Computed values

the study of adsorption in BEEF-vdW (on RPBE's structures) predicts that a (201)-oriented FeMo₂B₂ surface (space group P4/mbm) (slab: large) has a standard deviation of the carbon adsorption energy over the BEEF-vdW ensemble of 0.21 eV, a standard deviation of the oxygen adsorption energy over the BEEF-vdW ensemble of 0.18 eV and a BEEF-vdW ensemble standard deviation of E_ads(C) − E_ads(O) of 0.29 eV.